Na atom adsorbed on free-standing graphene containing a divacancy with 4 N-for-C substitutions around its edge, where the adatom comes to rest | r2SCAN+rVV10 (remark: this method missed its lab check) | distance from the sheet's mid-plane: 1.26 Å
V single atom on pristine 1T-phase PtSe2 monolayer, free-standing, at the global minimum of the potential energy surface | r2SCAN+rVV10 | distance from the sheet's mid-plane: 0.71 Å | Bader charge of V: 1.40 e | Hirshfeld moment of V: 1.74 μB | net spin moment: 1 μB | shortest V-Pt distance: 2.38 Å | shortest V-Se distance: 2.42 Å
Zn on free-standing graphene with a 21.8° tilt GB (5-7 defects), at the saddle point for penetration through the sheet | r2SCAN+rVV10 | distance from the sheet's mid-plane: 0.48 Å | Bader charge of Zn: 0.97 e | Hirshfeld moment of Zn: 0.00 μB | net spin moment: 0 μB | shortest Zn-C distance: 1.85 Å | deformation energy of the sheet: 10.08 eV
one Y atom on free-standing graphene with a 21.8° tilt boundary of pentagons and heptagons, where it lands | r2SCAN+rVV10 (remark: this method missed its lab check) | distance from the sheet's mid-plane: 1.82 Å
one calcium atom on an unsupported 1H-WS2 monolayer with two neighbouring columns of sulfur removed, where the adatom comes to rest | r2SCAN+rVV10 (remark: this method missed its lab check) | distance from the sheet's mid-plane: 2.54 Å
lone Cs atom on a substrate-free pristine 1H-TaS2 single layer, at the saddle point for penetration through the sheet | rev-vdW-DF2 | distance from the sheet's mid-plane: 0.13 Å | Bader charge of Cs: 0.57 e | Hirshfeld moment of Cs: 0.00 μB | net spin moment: 0 μB | shortest Cs-Ta distance: 2.58 Å | shortest Cs-S distance: 2.76 Å
lone Bi atom on a substrate-free pristine 1H-MoS2 single layer, where the adatom comes to rest | r2SCAN+rVV10 (remark: this method missed its lab check) | distance from the sheet's mid-plane: 4.50 Å
one Re atom on free-standing monolayer 1H-MoS2 with two S vacancies, one in each face and as close as they can be, at the transition state for passing through | r2SCAN+rVV10 | distance from the sheet's mid-plane: 0.11 Å | Bader charge of Re: -0.14 e | Hirshfeld moment of Re: 0.36 μB | net spin moment: 1 μB | shortest Re-Mo distance: 2.20 Å | shortest Re-S distance: 2.71 Å